| Formula | Space group | System | Theory | Remark | E_f [eV atom⁻¹] |
|---|---|---|---|---|---|
| GaAlIn2Zr4 | #65 | 1/1 superlattice | MACE-MPA-0 (machine-learned potential) | - | -0.4 |
| indium(I) sulfide | #166 | - | LAK | doubtful: it includes the strain energy of another functional's geometry | -0.4 |
| SnHf2 | #139 | - | hybrid DFT (HSE06) | - | -0.4 |
| AgPtIr2Mo4 | #25 | - | DFT-PBEsol | - | -0.1 |
| Y2SeSF2 | #13 | 2/2 superlattice | PET-MAD-S 1.6 (machine-learned potential) | - | -3.2 |
| Nb2Mo2C3 | R-3m | 2 + 2 superlattice | r²SCAN+SOC | doubtful: it includes the strain energy of another functional's geometry | -0.3 |
| NiPtCo2Fe2 | #191 | 2/2 superlattice | r²SCAN-L | doubtful: it includes the strain energy of another functional's geometry | 0.0 |
| CdAuSc2 | #123 | - | SevenNet-l3i5 (machine-learned potential) | - | -0.6 |